- PbSiGeC (I2₁2₁2₁, no. 24): MACE-MPA-0 (machine-learned potential) bulk modulus K 68 GPa